Calculated properties

| Crystal | Symmetry | Case | Method | Remark | Result |
|---|---|---|---|---|---|
| Cu8Sb | I4/mmm, tetragonal | - | MS1 | doubtful: it includes the strain energy of another functional's geometry | formation energy from the elements 0.0 eV atom⁻¹ |
| (110)-oriented TaMnFeSn surface | F-43m, cubic | 12.9 Å film | r2SCAN | - | E_surf 1.3 J m-2 |
| Co4Pt3 | I4/mmm, tetragonal | - | MACE-MPA-0 (machine-learned potential) | - | C44 121.2 GPa; Poisson's ratio (Voigt–Reuss–Hill average) 0.308; polycrystalline longitudinal sound velocity 5.084 km s⁻¹; transverse acoustic velocity v_T in polycrystalline form 2.676 km s⁻¹; elastic-constant Debye temperature T_D 376.9 K |
| infinite-layer SrCuO2 | P4/mmm, tetragonal | W_Cu defect, 1 in 8 | HSE06 | - | density of states within about 0.4 eV of the Fermi energy 0.135 states/eV per atom |
| Ag8Cu | - | (001) thin film, about 11 Å thick ({311} on the underlying cubic axes), with Au for the outermost Ag | PBEsol | - | average nearest-neighbor distance ⟨d_NN⟩ 2.723 Å; thickness between the outermost atoms 9.205 Å; shortest interatomic distance between a substituted site and the remainder of the film 2.753 Å |
| FeNiZn2 | P4mm, tetragonal | V_Fe[0] defect, 32-atom cell | PBEsol | - | density of states within about 0.4 eV of the Fermi energy 0.600 states/eV per atom; spin polarization around the Fermi energy -22.23 %; M_tot per cell 18.97 Bohr magnetons; highest spin moment of any atom 2.444 Bohr magnetons |
| Cd2Hg2SSe3 | Amm2 | - | MACE-MPA-0 (machine-learned potential) | - | formation energy from the elements -0.4 eV atom⁻¹ |
| K2Ca2PAs | P4mm, tetragonal | Si_As defect, 1 in 4 | r2SCAN | - | lattice constant a 5.058 Å; cell parameter along the c axis 7.650 Å; avg. dopant–NN distance (5 neighbors) 3.070 Å; ΔV_atom/V_atom 1.020 % |
| Ba2ZrTiO6 | P4mm, tetragonal | V_O[0] defect (next to 1 Ti and 1 Zr), 30-atom cell | r2SCAN | doubtful: the moment doesn't fit the electron count, so bands are partly filled on this k-mesh | M_tot per cell 1.694 Bohr magnetons; highest spin moment of any atom 0.217 Bohr magnetons |
| Br2ICl | C2/m | - | TASK | - | m_e* 2.19 m0 |
| Co2PtNi2 | - | (001) thin film, about 8 Å thick ({110} on the underlying tetragonal axes), with Fe for the outermost Co | r2SCAN | - | density of states within about 0.2 eV of the Fermi energy 0.697 states/eV per atom; spin polarization around the Fermi energy -57.39 %; highest spin moment of any atom 3.349 Bohr magnetons |
| RbAgAu2Se2 | C2/m, monoclinic | - | PET-OMat-S+D3(BJ) (machine-learned potential) | doubtful: it relaxed to a cell whose proportions differ from the given one's by over 8% | elastic-constant Debye temperature T_D 118.7 K |
| ordered Cd0.75Hg0.25S | Pm, monoclinic | Mg_Hg defect, 1 in 4 | HSE06 | - | computed largest E_g near the Fermi energy 1.922 eV; computed highest occupied to lowest unoccupied eigenvalue gap 1.922 eV |
| copper germanate | C2/m, monoclinic | 2D slab, 1 layer | LDA | not the ground state; doubtful: it includes the strain energy of another functional's geometry | formation energy from the elements -1.4 eV atom⁻¹ |
| (100)-oriented LiFeO3 surface | Pnna, orthorhombic | 9.5 Å film | HSE06 | not the ground state | ionization energy 7.7 eV |
| Y8As3Te4Se | R-3m, rhombohedral | Lu_Y defect (next to 3 As and 3 Te), 1 in 16 | optPBE-vdW | - | density of states within about 0.4 eV of the Fermi energy 0.411 states/eV per atom |
| iron tetraboride | P63/mmc, hexagonal | Ga_B defect (7-fold site), 1 in 32 | HSE06 | doubtful | ΔE_sub 2.6 eV |
| Ta3Nb4N7 | I4/mmm | - | r2SCAN | - | lattice constant a 3.094 Å; cell parameter along the c axis 31.33 Å |
| RbNbAsO5Cl | P4/nmm, tetragonal | Mo_Nb defect, 1 in 4 | HSE06 | - | lattice constant a 6.673 Å; cell parameter along the c axis 7.859 Å; mean dopant–nearest-neighbour distance 1.648 Å; ΔV_atom/V_atom -0.773 % |
| (110)-oriented Zr2ZnIn surface | Pmmm, orthorhombic | 5.0 Å film | HSE06 | - | density of states within about 0.2 eV of the Fermi energy 0.753 states/eV per atom |
| (101)-oriented BaSr2Fe2O6 surface | I4/mmm, tetragonal | 3.8 Å film | HSE06 | not the ground state; doubtful: this k-mesh is coarse for a metal | EA 1.9 eV |
| MnRh2S4 | I41/amd, tetragonal | Pd_Rh defect, 1 in 8 | r2SCAN | - | lattice constant a 7.097 Å; cell parameter along the c axis 10.00 Å; avg. dopant–NN distance (6 neighbors) 2.436 Å; ΔV_atom/V_atom 0.411 % |
| LaRh2Pt3 | Cmmm, orthorhombic | - | PBEsol | - | elastic-constant Debye temperature T_D 314.8 K |
| WAl12 | Im-3 | Ge substituting for W, 1 in 4 | r2SCAN | - | ΔE_sub 2.7 eV |